Simulation summary

With PBE, we obtain for cotunnite-type SrH2 in Pnma a d_max from H to its first coordination shell of 3.041 Å.
Calculations on ordered K0.5Li0.5HO in Pm (under biaxial strain of -1% in the (100) plane) with PBE yield a d_max from H to its first coordination shell of 0.973 Å and a lattice strain Δd/d0 of the (100) planes of 0.823 %.